DFT (PBE) gives a (001) slab of AuSn$_{4}$ (about 10 Å thick, with Pb for the outermost Sn) a near-Fermi-level density of states (DOS, window half-width ≈ 0.2 eV) of 0.506 states/eV per atom.
DFT (PBE) predicts that 1T-platinum(IV) selenide has a near-Fermi-level density of states (DOS, window half-width ≈ 0.2 eV) of 0.245 states/eV per atom and a Fermi-surface average of v$_{F}$ of 4.763 10⁵ m/s.
DFT (PBEsol) predicts that the (1 0 0) surface plane of Ge$_{2}$Ni$_{2}$Sr (space group #139) (12.4 Å film) has a near-Fermi-level density of states (DOS, window half-width ≈ 0.2 eV) of 0.639 states/eV per atom.
DFT (PBE) predicts that the (1 0 0) surface plane of HfNi$_{2}$Si$_{2}$ (space group #139) (3.7 Å film) has a near-Fermi-level density of states (DOS, window half-width ≈ 0.2 eV) of 0.605 states/eV per atom.